hexagonal ordered Ti₂Ga₀.₅Al₀.₅N [P-6m2] was studied in DFT (r2SCAN), where its ω_log (r2SCAN) equals 31.2 meV and its electron–phonon coupling constant times mean square phonon energy in r2SCAN equals 467 meV².